Calculated properties

Calculations on lithium replacing gallium (LiGa) (site 2 of 3) in Ba2Pt3PdGa4 (C222, #21) (1 in every 12 substituted) with r²SCAN yield a density of states within about 0.4 eV of the Fermi level of 0.483 states/eV per atom.